Calculated properties

[r²SCAN] Hf4IrCu3 (Pmmm): formation energy = -0.4 eV per atom
[r²SCAN] MgScTiS4 (Imma): formation energy = -1.8 eV per atom